First-principles data

Within vdW-DF-cx, TlNiSb2 in P-4m2 (keeping the TlAlSb2 lattice) is found to have a D(E) averaged from about 0.2 eV below to about 0.2 eV above EF of 0.592 states/eV per atom, an average Fermi velocity of 3.949 10⁵ m/s, a shear modulus (VRH average) of 6.55 GPa, a Hill Young's modulus EH of 17.37 GPa, an elastic stiffness constant C11 of 49.40 GPa and an elastic stiffness constant C12 of 9.88 GPa.